First-principles data

| compound | space group | system | functional | result | expt. |
|---|---|---|---|---|---|
| ZrN | P63/mmc | (10-12) surface | LDA | work function φ 3.89 eV | ZrN (Fm-3m): work function = 3.9 eV |
| PbLu2S4 | Pnma | no spin | r2SCAN+rVV10 | theoretical min. direct gap 2.28 eV | - |
| CoNiB2 | P21/m | - | r²SCAN | mean atomic volume 7.8 Å3/atom | - |
| BiAsSe3 | R-3 | - | vdW-DF-cx | magnetic moment 0.00 μB per atom | - |
| Ge3W2MoO12 | C2/m | - | r2SCAN+rVV10 | theoretical band-gap energy 0.00 eV | - |
| RbGaS2 | C2/c | - | r²SCAN | magnetic moment 0.00 μB per atom | - |
| Tl2Ru2O7 pyrochlore | - | - | r2SCAN, harmonic | frequency of the lowest-lying optic mode at the Brillouin-zone centre (r²SCAN, imaginary taken as negative) 42 cm⁻¹; highest Γ-point phonon frequency without LO-TO splitting (r2SCAN) 704 cm⁻¹; minimum r2SCAN phonon frequency at cell-doubling zone-boundary points (negative if imaginary) 34 cm⁻¹; r²SCAN minimum phonon frequency (negative if imaginary, otherwise set to 0) 0 cm⁻¹; highest frequency in the r²SCAN phonon dispersion 704 cm⁻¹; r²SCAN mean phonon frequency 305 cm⁻¹ | - |
| Y3Os | Pnma | - | r²SCAN | theoretical band-gap energy 0.00 eV | - |